Simulation summary

Task: estimate the r²SCAN ΔSCF on r²SCAN+rVV10 geometries result for an O atom (in C7H9MgO3; bonded to C and O; one of 2 alike) of the adsorbed product of the step O-Mg(EtCp)* + O3 → O-Mg(EtCpO3)* (earlier: Mg(EtCp)2 binds at O-H and loses EtCp as EtCpH) on α-cristobalite SiO2 (101) with silanol number αOH = 4.9 nm⁻² (single silanols) (at a coverage of 0.61/nm²) (remark: its lab check passed, but had no case like this; the product may have lower forms).
Answer: ΔBE_initial(O 1s) vs. substrate peak 0.52 eV